Calculated properties

Crystal  Space group  System  Method  Result
Al4TaHf  F-43m  Ti_Hf, 1 of 4 replaced  r2SCAN  optical reflectivity at a wavelength of 589 nm 53.86 %; n(589 nm) 4.014; extinction coefficient κ (λ = 589 nm) 3.108; n(193 nm) 1.465; extinction coefficient κ (λ = 193 nm) 2.646
GeSi2C3  Cm  neutral C vacancy (site 3 of 3), 54-atom cell  B1WC  calculated largest gap near EF 0.605 eV; calculated ε(lowest unoccupied) − ε(highest occupied) 0.605 eV
Sc6YN7  Immm  S_N (site 4 of 4), 1 of 14 replaced  r2SCAN+D3(BJ)  substitution energy E_sub 0.64 eV
InRh2P  Pmmn  (100) slab, t_film = 7.1 Å  r2SCAN  specific surface energy 1.39 J/m2